Simulation summary

## NaAg3Li4S4 [P-43m], +2% biaxial strain in the (001) plane
HSEsol results
theoretical energy gap: 1.9 eV

## PbCr₂O₄ [Ama2]
PBE+U results
unit-cell edge length a: 8.512 Å
lattice parameter b: 10.49 Å
lattice constant c: 5.244 Å